Calculated properties

rhombohedral Pb7S3SeTe3 in R3m, #160 was studied in r2SCAN meta-GGA, where its hole effective mass (harmonic mean over directions) equals 0.224 m_0. monoclinic Br2ISc in C2/m, #12 (+2.4% isotropic strain within the (001) plane) was studied in r2SCAN meta-GGA, where its hole effective mass (harmonic mean over directions) equals 0.884 m_0. Within r2SCAN+D3(BJ), triclinic C14H18Br2N2Pd in P-1, #2 (pressure: 4 GPa) (remark: doubtful) is found to have a hole effective mass (harmonic mean over directions) of 3.947 m_0. Measurements on Bi2Te3 (R-3m) find a hole mass of 0.21 m_e (300 K). rhombohedral Bi2Te3 in R-3m, #166 was studied in rVV10 (remark: doubtful: the gap is so narrow that the bands may be inverted), where its hole effective mass (harmonic mean over directions) equals 0.088 m_0. BaIn2SnO6 in R-3 (on the lattice of SrIn2SnO6) was studied in DFT-LDA (remark: doubtful), where its hole effective mass (harmonic mean over directions) equals 1.947 m_0. Within r2SCAN meta-GGA, cubic As2Ba4S in Fd-3m, #227 is found to have a hole effective mass (harmonic mean over directions) of 1.653 m_0, a Hill shear modulus of 6.70 GPa, a polycrystalline Young's modulus (Hill) of 18.60 GPa, an elastic tensor component C11 of 32.99 GPa and an elastic tensor component C12 of 25.32 GPa. Within DFT (PBEsol), Sr2BiNbO6 in C2/m is found to have a hole effective mass (harmonic mean over directions) of 0.457 m_0, a Hill shear modulus of 50.90 GPa, a polycrystalline Young's modulus (Hill) of 135.6 GPa, a Hill-averaged Poisson ratio of 0.332 and a longitudinal sound velocity vl (polycrystalline) of 5.577 km s⁻¹. Within DFT (PBEsol), CaGe4O9 in C2 (-1% biaxial strain in the (010) plane) (remark: doubtful) is found to have a hole effective mass (harmonic mean over directions) of 4.396 m_0. tetragonal As2CaGe in I-42d, #122 was studied in OFR2, where its hole effective mass (harmonic mean over directions) equals 0.252 m_0. Within r2SCAN meta-GGA, Ga4Se3S in P63mc (-1.2% uniaxial strain along [1-100]) is found to have a hole effective mass (harmonic mean over directions) of 0.365 m_0. monoclinic AuCoNa2O4 in Pm, #6 (+1% isotropic strain within the (100) plane) was studied in DFT (PBEsol) (remark: doubtful), where its hole effective mass (harmonic mean over directions) equals 4.366 m_0. In the lab, GaP (sphalerite, F-43m) at ambient pressure shows a hole mass of 0.67 m_e. Within DFT-LDA, hexagonal GaP (pressure: 2 GPa) is found to have a hole effective mass (harmonic mean over directions) of 0.262 m_0.